First-principles data

Crystal  Space group  Functional  Result
Au5In  Cmmm  r2SCAN  electron occupation of the 5d subshell per gold atom 9.7; normalized first moment of the occupied Au 5d projected density of states about E_F -4.57 eV; electron occupation of the 5s subshell per indium atom 1.4; normalized first moment of the occupied In 5s projected density of states about E_F -6.23 eV; electron occupation of the 5p subshell per indium atom 2.4; normalized first moment of the occupied In 5p projected density of states about E_F -4.43 eV
BCuSe₂  Pna2₁, no. 33  r2SCAN  electron occupation of the 3d subshell per copper atom 9.8; Cu 3d-band center vs. VBM (occupied states) -2.14 eV; electron occupation of the 2p subshell per boron atom 2.3; electron occupation of the 4p subshell per selenium atom 4.3; Se 4p-band center vs. VBM (occupied states) -4.48 eV
Mo₂Ru₃Ga intermetallic  P4/mmm, no. 123  r2SCAN  electron occupation of the 4p subshell per gallium atom 2.1; normalized first moment of the occupied Ga 4p projected density of states about E_F -4.17 eV
Al₂GeMgO₆  C2/c, no. 15  r2SCAN  electron occupation of the 2p subshell per oxygen atom 5.2; O 2p-band center vs. VBM (occupied states) -2.87 eV
nickel iridium oxide (NiIrO₄)  Cmmm, no. 65  r2SCAN+U  electron occupation of the 3d subshell per nickel atom 8.1; normalized first moment of the occupied Ni 3d projected density of states about E_F -3.42 eV; electron occupation of the 5d subshell per iridium atom 6.2; normalized first moment of the occupied Ir 5d projected density of states about E_F -4.89 eV; electron occupation of the 2p subshell per oxygen atom 4.9; normalized first moment of the occupied O 2p projected density of states about E_F -4.25 eV
C₁₃H₁₀Cl₅NO  P1̄, no. 2  r2SCAN+rVV10  electron occupation of the 2p subshell per carbon atom 2.7; C 2p-band center vs. VBM (occupied states) -5.13 eV; electron occupation of the 1s subshell per hydrogen atom 0.6; H 1s-band center vs. VBM (occupied states) -5.42 eV; electron occupation of the 2p subshell per oxygen atom 4.7; O 2p-band center vs. VBM (occupied states) -4.75 eV
Ta₈WMo₂ intermetallic  C2/m, no. 12  r2SCAN  electron occupation of the 5d subshell per tantalum atom 4.0; normalized first moment of the occupied Ta 5d projected density of states about E_F -1.94 eV; electron occupation of the 5d subshell per tungsten atom 5.0; normalized first moment of the occupied W 5d projected density of states about E_F -1.96 eV; electron occupation of the 4d subshell per molybdenum atom 5.4; normalized first moment of the occupied Mo 4d projected density of states about E_F -1.95 eV
lithium barium holmium telluride (LiBaHoTe₃)  Cmcm, no. 63  r2SCAN+rVV10  electron occupation of the 5p subshell per barium atom 6.0; Ba 5p-band center vs. VBM (occupied states) -13.22 eV; electron occupation of the 5d subshell per holmium atom 1.9; electron occupation of the 5s subshell per tellurium atom 1.8; Te 5s-band center vs. VBM (occupied states) -10.26 eV; electron occupation of the 5p subshell per tellurium atom 5.0
thallium erbium telluride (TlErTe₂)  R3̄m, no. 166  r2SCAN+rVV10  electron occupation of the 6s subshell per thallium atom 1.9; Tl 6s-band center vs. VBM (occupied states) -5.54 eV; electron occupation of the 6p subshell per thallium atom 1.0; electron occupation of the 5d subshell per erbium atom 1.9; electron occupation of the 5s subshell per tellurium atom 1.7; Te 5s-band center vs. VBM (occupied states) -11.39 eV
Ca₂Au₃In₄ intermetallic  Pnma, no. 62  r2SCAN  electron occupation of the 5d subshell per gold atom 9.7; normalized first moment of the occupied Au 5d projected density of states about E_F -5.02 eV; electron occupation of the 5s subshell per indium atom 1.3; normalized first moment of the occupied In 5s projected density of states about E_F -5.76 eV; electron occupation of the 5p subshell per indium atom 2.5; normalized first moment of the occupied In 5p projected density of states about E_F -3.12 eV
rubidium manganese tin oxide (Rb₂MnSnO₄)  I4̄, no. 82  r2SCAN+U  electron occupation of the 5p subshell per tin atom 1.0; Sn 5p-band center vs. VBM (occupied states) -4.10 eV; electron occupation of the 2p subshell per oxygen atom 5.2; O 2p-band center vs. VBM (occupied states) -2.90 eV
TlHfTaO6  P42nm  r2SCAN  electron occupation of the 5d subshell per tantalum atom 2.3; Ta 5d-band center vs. VBM (occupied states) -3.79 eV; electron occupation of the 2p subshell per oxygen atom 4.9; O 2p-band center vs. VBM (occupied states) -2.41 eV
titanium gallium germanide (Ti₆GaGe)  P6̄m2, no. 187  r2SCAN  electron occupation of the 3d subshell per titanium atom 3.0; normalized first moment of the occupied Ti 3d projected density of states about E_F -1.42 eV; electron occupation of the 4s subshell per gallium atom 1.2; normalized first moment of the occupied Ga 4s projected density of states about E_F -7.15 eV; electron occupation of the 4p subshell per gallium atom 2.8; normalized first moment of the occupied Ga 4p projected density of states about E_F -2.68 eV
TaMnFeSi  F-43m  r2SCAN  electron occupation of the 5d subshell per tantalum atom 4.1; Ta 5d-band center vs. VBM (occupied states) -3.34 eV; electron occupation of the 3d subshell per manganese atom 6.2; Mn 3d-band center vs. VBM (occupied states) -1.60 eV; electron occupation of the 3d subshell per iron atom 7.0; Fe 3d-band center vs. VBM (occupied states) -2.02 eV
europium manganese oxide (EuMnO₃)  Pnma, no. 62  r2SCAN+U  electron occupation of the 2p subshell per oxygen atom 4.9; normalized first moment of the occupied O 2p projected density of states about E_F -3.91 eV
GdLaO₂Os₂P₂  P4mm, no. 99  r2SCAN  electron occupation of the 5d subshell per lanthanum atom 1.4; normalized first moment of the occupied La 5d projected density of states about E_F -4.20 eV; electron occupation of the 4f subshell per lanthanum atom 0.2; normalized first moment of the occupied La 4f projected density of states about E_F -3.22 eV; electron occupation of the 5d subshell per gadolinium atom 1.4; normalized first moment of the occupied Gd 5d projected density of states about E_F -4.25 eV
calcium manganese nickel germanide (CaMnNiGe₂)  I4̄m2, no. 119  r2SCAN  electron occupation of the 3d subshell per manganese atom 5.7; normalized first moment of the occupied Mn 3d projected density of states about E_F -2.93 eV; electron occupation of the 3d subshell per nickel atom 8.9; normalized first moment of the occupied Ni 3d projected density of states about E_F -1.87 eV; electron occupation of the 4s subshell per germanium atom 1.5; normalized first moment of the occupied Ge 4s projected density of states about E_F -9.05 eV
Lu(SeO3)F  P21/c  r2SCAN  electron occupation of the 5d subshell per lutetium atom 1.1; Lu 5d-band center vs. VBM (occupied states) -3.69 eV; electron occupation of the 4f subshell per lutetium atom 14; Lu 4f-band center vs. VBM (occupied states) -2.06 eV; electron occupation of the 4p subshell per selenium atom 2.1; Se 4p-band center vs. VBM (occupied states) -4.74 eV
ScHfPtCu intermetallic  F4̄3m, no. 216  r2SCAN  electron occupation of the 3d subshell per scandium atom 1.8; normalized first moment of the occupied Sc 3d projected density of states about E_F -2.68 eV; electron occupation of the 5d subshell per hafnium atom 3.1; normalized first moment of the occupied Hf 5d projected density of states about E_F -2.80 eV; electron occupation of the 5d subshell per platinum atom 8.9; normalized first moment of the occupied Pt 5d projected density of states about E_F -4.28 eV
calcium iridium fluoride (CaIrF₆)  R3̄, no. 148  r2SCAN  electron occupation of the 5d subshell per iridium atom 6.4; Ir 5d-band center vs. VBM (occupied states) -3.28 eV; electron occupation of the 2p subshell per fluorine atom 5.6; F 2p-band center vs. VBM (occupied states) -4.59 eV
CH₇N₃O₄S  P2₁/c, no. 14  r2SCAN+rVV10  electron occupation of the 2p subshell per carbon atom 1.8; C 2p-band center vs. VBM (occupied states) -5.84 eV; electron occupation of the 1s subshell per hydrogen atom 0.5; H 1s-band center vs. VBM (occupied states) -7.31 eV; electron occupation of the 2p subshell per oxygen atom 4.9; O 2p-band center vs. VBM (occupied states) -2.99 eV
RhPtZnIn  F-43m  r2SCAN  electron occupation of the 5s subshell per indium atom 1.2; normalized first moment of the occupied In 5s projected density of states about E_F -7.19 eV; electron occupation of the 5p subshell per indium atom 2.4; normalized first moment of the occupied In 5p projected density of states about E_F -4.47 eV
Ba4RuRe2O12  R-3m  r2SCAN  electron occupation of the 5p subshell per barium atom 5.9; Ba 5p-band center vs. VBM (occupied states) -12.40 eV; electron occupation of the 4d subshell per ruthenium atom 6.4; Ru 4d-band center vs. VBM (occupied states) -2.27 eV; electron occupation of the 5d subshell per rhenium atom 3.9; Re 5d-band center vs. VBM (occupied states) -6.59 eV
Ba8Sn2Bi  C2/m  r2SCAN  electron occupation of the 5p subshell per barium atom 6.0; normalized first moment of the occupied Ba 5p projected density of states about E_F -14.58 eV; electron occupation of the 5s subshell per tin atom 1.8; normalized first moment of the occupied Sn 5s projected density of states about E_F -6.57 eV; electron occupation of the 5p subshell per tin atom 4.4; normalized first moment of the occupied Sn 5p projected density of states about E_F -1.21 eV